Simulation summary

Within PET-OMat-S (machine-learned potential), neutral V$_{Ca}$ in C15 Al$_{2}$Ca (calcium-rich, 24 atoms/cell) is found to have a formation energy of 2.13 eV.
Within DFT-PBE, a (010) film of AlGa$_{2}$AsSb$_{2}$ (approximately 9 Å in thickness, {100}-oriented in the parent tetragonal frame, phosphorus in place of the outermost arsenic) is found to have a mean distance to the nearest neighbour of 2.554 Å, a height between the outermost atoms of 7.128 Å and a distance from a replaced site to the nearest atom of the rest of the film of 2.384 Å.
A sheet of GaInS$_{2}$ (space group R3m, No. 160) (layer count 1) was studied in PET-MAD-S 1.6+D3(BJ) (machine-learned potential), where its formation energy equals -0.71 eV/atom.
Tl substituting for Cd (next to 3 S and 1 Te) in Cd2MgZnS3Te (space group Pm) (1 in 8) was studied in DFT-r2SCAN, where its net spin moment of the cell equals 0.998 μB and its largest spin moment on one atom equals 0.165 μB.
ZnCd$_{4}$Te$_{5}$ (space group Imm2, No. 44) was studied in bond-order (force field), where its shear modulus (Hill average) equals 17.82 GPa, its Young's modulus (Hill average) equals 46.58 GPa, its Poisson's ratio (Hill average) equals 0.307, its longitudinal speed of sound in a polycrystal equals 3.299 km/s, its transverse speed of sound in a polycrystal equals 1.742 km/s and its elastic Debye temperature equals 181.5 K.
Neutral V$_{As}$ in Hf$_{3}$As$_{2}$S$_{3}$ (space group P$\bar{6}$2m, No. 189) (relative to the pure elements, supercell of 24 atoms) was studied in DFT-r2SCAN, where its formation energy equals 1.74 eV.
Measurements on TaAl (phase not stated) find a formation enthalpy of -19.2 kcal/mol, or -0.416 eV/atom (298 K). Within DFT-PBE, TaAl (space group R-3m) is found to have a formation energy of -0.07 eV/atom.
Within PET-OMat-S (machine-learned potential), the (001) surface of Cu$_{4}$Ni (space group C2/m, No. 12) (film thickness 5.4 Å) is found to have a surface energy of 1.68 J/m2.